{"compound": "Ca4P2Se", "space_group": "Fd-3m", "system": "electrons", "method": "HSE06 with spin–orbit coupling", "highest power factor over relaxation time (300 K) [×10¹⁰ W/(m K² s)]": 2.6, "highest power factor over relaxation time (600 K) [×10¹⁰ W/(m K² s)]": 7.1, "highest power factor over relaxation time (900 K) [×10¹⁰ W/(m K² s)]": 13}
{"compound": "monoclinic GaAl2(PO4)3", "space_group": "C2, No. 5", "method": "r2SCAN meta-GGA", "elastic constant (C11) [GPa]": 67.5, "elastic constant (C12) [GPa]": 14.6, "elastic constant (C13) [GPa]": 19.4, "elastic constant (C22) [GPa]": 67.0, "elastic constant (C23) [GPa]": 17.7, "elastic constant (C33) [GPa]": 95.7}
{"compound": "rhombohedral ZnMnSn2O6", "space_group": "R3, No. 146", "method": "r2SCAN+U", "rms displacement at 298 K (O, c) [Å]": 0.085, "rms displacement at 298 K (O, perpendicular to c) [Å]": 0.075}
{"compound": "α-SrCr2O4", "system": "temperature: 600 K", "method": "r2SCAN+U", "median free path (heat carriers) [nm]": 11, "median speed (heat carriers) [km/s]": 3.6, "median lifetime (heat carriers) [ps]": 3.2}
{"compound": "triclinic Ba2Cu2RhF12", "space_group": "P-1, No. 2", "method": "r2SCAN meta-GGA", "volume [Å³ per atom]": 13}
{"compound": "sulvanite-type copper tantalum selenide", "method": "r2SCAN meta-GGA", "strongest Raman line [cm-1]": 248, "strongest Raman line percent of area": 54, "strongest Raman line efficiency [×10⁻⁹ per cm per sr]": 2300, "total Raman efficiency [×10⁻⁹ per cm per sr]": 4200, "mean electronic permittivity": 6.56}
{"compound": "hexagonal Hf3Cu4Ge2", "space_group": "P-62m, No. 189", "method": "PBEsol with spin–orbit coupling", "phonon energy below which half of the resistivity at 77 K lies [meV]": 13}
{"compound": "tetragonal MgTiRh4Zn2", "space_group": "P4/mmm, No. 123", "method": "r2SCAN meta-GGA", "mean phonon frequency (Mg) [cm-1]": 300, "mean phonon frequency (Ti) [cm-1]": 207, "mean phonon frequency (Rh) [cm-1]": 155, "mean phonon frequency (Zn) [cm-1]": 180}